DFT-PBEsol gives a chlorine-on-sulfur substitution (ClS) (next to 6 Ca) in MgCa$_{2}$S$_{3}$ [P$\bar{3}$m1] (1 out of 12) a calculated largest gap near E$_{F}$ of 2.366 eV and a calculated gap between the highest occupied and lowest unoccupied levels of 0.000 eV. r2SCAN+SOC predicts that Pb substituting for Sn in In7Sn2 [P-31m] (1 in 6) (remark: doubtful: it includes the strain energy of another functional's geometry) has an energy of substitution of -0.1 eV. DFT-r2SCAN predicts that a mercury-on-indium substitution (HgIn) in InLa$_{2}$Ge$_{2}$ [P4/mbm] (1 out of 6) has a density of states within about 0.4 eV of the Fermi energy of 0.432 states/eV per atom. DFT-r2SCAN predicts that a (100)-oriented GaCsP surface [Immm] (d$_{slab}$ = 3.8 Å) has a mean nearest-neighbour (NN) spacing of 2.574 Å, a height difference between the highest and lowest nuclei in the film of 3.461 Å and a minimum atomic pair distance r$_{min}$ of 2.083 Å. DFT-PBEsol predicts that Tl$_{2}$Se$_{5}$ [C2/m] (remark: without LO-TO splitting) has a top zone-centre optical mode of 236 1/cm. DFT-r2SCAN predicts that Y$_{2}$CN$_{2}$O$_{2}$ [P$\bar{3}$m1] has a volume per atom of 14 Å3/atom. HSE06+D3(BJ) gives a 2D sheet of NbHf$_{2}$Te$_{6}$ [C2/m] (2-layer stack) a calculated bandgap of 0.0 eV. MS-PBEl predicts that EuCaPBr [P2/m] has a magnetization M of 1.7 μB per atom. HISS gives a neutral zinc vacancy (VZn) in ZnCo$_{2}$Zr$_{3}$ [P4/mmm] (24-atom supercell) a spin polarization around the Fermi energy of 41.97 % and a maximum local spin moment of 1.817 Bohr magnetons. DFT-PBEsol predicts that a neutral gallium vacancy (VGa) (site 4 of 4) in Ga$_{9}$NAs$_{8}$ [P31m] (36-site supercell, all Δμ = 0 relative to the elemental phases) (remark: doubtful) has a formation enthalpy of 2.6 eV. DFT-PBEsol gives a (010)-oriented Ca$_{8}$Sr$_{4}$Ba surface [C2/m] (d$_{slab}$ = 8.5 Å) a mean nearest-neighbour (NN) spacing of 3.867 Å, a height difference between the highest and lowest nuclei in the film of 6.233 Å and a minimum atomic pair distance r$_{min}$ of 3.747 Å. TASK predicts that a europium-on-gadolinium substitution (EuGd) in gadolinium niobate (GdNbO$_{4}$) [C2/c] (1 out of 4) has a net magnetic moment of the simulation cell (spin only) of 27 Bohr magnetons and a maximum local spin moment of 6.750 Bohr magnetons.